Simulation summary

IrLa$_{2}$SrBa (P4/mmm, No. 123) was studied in r²SCAN, where its density of states at the Fermi energy including spin-orbit interaction equals 0.82 per eV per atom.

Within r²SCAN, Zn$_{2}$Au$_{4}$ScCa (R-3m, No. 166) is found to have a density of states at the Fermi energy including spin-orbit interaction of 0.43 per eV per atom.

Bi$_{2}$In$_{2}$Sr$_{2}$As (C2/m, No. 12) was studied in r2SCAN+rVV10, where its density of states at the Fermi energy including spin-orbit interaction equals 0.27 per eV per atom.

Within r²SCAN, Rh$_{6}$MoTa (P4/mmm, No. 123) is found to have a density of states at the Fermi energy including spin-orbit interaction of 0.58 per eV per atom.

Within r²SCAN, Pu$_{2}$CeS$_{3}$ (P-3m1, No. 164) is found to have a density of states at the Fermi energy including spin-orbit interaction of 0.80 per eV per atom.

Within r²SCAN, Au$_{2}$Pd$_{4}$Ti (C2/m, No. 12) is found to have a density of states at the Fermi energy including spin-orbit interaction of 0.64 per eV per atom.

HfMn$_{3}$Li$_{4}$S$_{8}$ (R-3m, No. 166) was studied in r²SCAN, where its density of states at the Fermi energy including spin-orbit interaction equals 0.32 per eV per atom and its SOC-corrected cohesive energy equals 4.19 eV per atom.

ScPd2Au (P4/mmm) was studied in r²SCAN, where its density of states at the Fermi energy including spin-orbit interaction equals 0.19 per eV per atom.

Within r²SCAN, Zn$_{3}$PtNi$_{4}$ (Pmma, No. 51) is found to have a density of states at the Fermi energy including spin-orbit interaction of 0.73 per eV per atom and a SOC-corrected cohesive energy of 3.70 eV per atom.

Within r²SCAN, SnAg$_{3}$ (Pmm2, No. 25) is found to have a density of states at the Fermi energy including spin-orbit interaction of 0.30 per eV per atom.

Within r²SCAN, AlIrHf (P-62m, No. 189) is found to have a density of states at the Fermi energy including spin-orbit interaction of 0.44 per eV per atom and a SOC-corrected cohesive energy of 6.34 eV per atom.

Within r²SCAN, Al$_{2}$PtTi$_{3}$N (Fd-3m, No. 227) is found to have a density of states at the Fermi energy including spin-orbit interaction of 0.43 per eV per atom and a SOC-corrected cohesive energy of 5.66 eV per atom.

Within r²SCAN, AlGa$_{2}$AuLa (Imm2, No. 44) is found to have a density of states at the Fermi energy including spin-orbit interaction of 0.24 per eV per atom.

AuRh$_{2}$Hf$_{2}$ (P4/mbm, No. 127) was studied in r²SCAN, where its density of states at the Fermi energy including spin-orbit interaction equals 0.64 per eV per atom.

Within r²SCAN, SrIr2Al5 (Immm) is found to have a density of states at the Fermi energy including spin-orbit interaction of 0.41 per eV per atom.

Sr2Au6SiAs (Pmmn) was studied in r²SCAN, where its density of states at the Fermi energy including spin-orbit interaction equals 0.37 per eV per atom.

RhRuTe4 (P21/c) was studied in r²SCAN, where its density of states at the Fermi energy including spin-orbit interaction equals 0.61 per eV per atom.

AuPdBa$_{3}$ (C2/m, No. 12) was studied in r²SCAN, where its density of states at the Fermi energy including spin-orbit interaction equals 0.58 per eV per atom.

Within r²SCAN, Sn$_{5}$Co$_{6}$Sm$_{3}$ (Immm, No. 71) (remark: 4f levels left out) is found to have a density of states at the Fermi energy including spin-orbit interaction of 0.68 per eV per atom.

Ir$_{2}$MgSc (P4/mmm, No. 123) was studied in r²SCAN, where its density of states at the Fermi energy including spin-orbit interaction equals 0.33 per eV per atom and its SOC-corrected cohesive energy equals 5.37 eV per atom.

Within r²SCAN, Ir$_{9}$Sc$_{2}$La (R-3m, No. 166) is found to have a density of states at the Fermi energy including spin-orbit interaction of 0.97 per eV per atom and a SOC-corrected cohesive energy of 6.38 eV per atom.

SnCuBa (C2/m, No. 12) was studied in r²SCAN, where its density of states at the Fermi energy including spin-orbit interaction equals 0.65 per eV per atom.

AlIrSc (Pnma, No. 62) was studied in r²SCAN, where its density of states at the Fermi energy including spin-orbit interaction equals 0.51 per eV per atom and its SOC-corrected cohesive energy equals 5.69 eV per atom.

Within r²SCAN, WTaZr (Imma, No. 74) is found to have a density of states at the Fermi energy including spin-orbit interaction of 1.04 per eV per atom and a SOC-corrected cohesive energy of 6.96 eV per atom.